boehmite (HAlO2) (space group Cmc2_1, orthorhombic), atomically thin sheet, 3 layers / PBE+D3 / cleavage energy 1.17 J m⁻²
InSbTe3 (space group R3m, rhombohedral), atomically thin sheet, 1 layer / LDA / cleavage energy 0.30 J m⁻²
platinum disulfide (space group P-3m1, trigonal), atomically thin sheet, 1 layer / PBE+D3(BJ) / cleavage energy 0.58 J m⁻²
bulk Janus 3R-MoSSe, atomically thin sheet, 1 layer / PBE+D3(BJ) / cleavage energy 0.56 J m⁻²